{"formula": "indium antimonate", "sg": "Cmmm", "xc": "a calculation of effective masses (r2SCAN on HSE06's structure, without spin-orbit coupling)", "mean hole effective mass mh* [mₑ]": 1.72, "m*_DOS,e [mₑ]": 0.23, "minimum directional electron effective mass [mₑ]": 0.20, "largest principal value of the conduction-band effective mass tensor [mₑ]": 0.29, "energy separation to the next conduction band at the CBM [eV]": 4.00, "hole DOS mass [mₑ]": 1.67}